Computed values

compound	space group	functional	remark	formation energy [eV/atom]
iron zirconium germanide Fe6ZrGe4	R-3m	optB86b-vdW	not the ground state; doubtful: it includes the strain energy of another functional's geometry	-0.23